Formula, Space group, System, Functional, Remark, Result
Au3InAl, P21/m, "(100) surface, 10.8 Å film", DFT-LDA, "doubtful: the cells may differ in a second way, such as a distortion that only some of them made, so their differences needn't come from the stated change", density of states within about 0.2 eV of the Fermi level 0.277 states/eV per atom
Pt7HfCa2P3, "F222, no. 22", "Pd-on-Pt substitution (Pd_Pt) (site 2 of 4), substituted fraction x = 1/14", PET-OMat-S (machine-learned potential), -, substitution energy 0.27 eV
BiGaCo2Nb2, "I-42d, no. 122", "neutral Nb on the Ga site (Nb_Ga), 24-atom cell, chemical potentials of the pure elements", r2SCAN meta-GGA, -, formation energy 3.04 eV
Zn3Cu2Au4, "C2/m, no. 12", "(001) slab, film 5.9 angstroms in thickness", DFT (PBEsol), -, surface energy 1.03 J/m²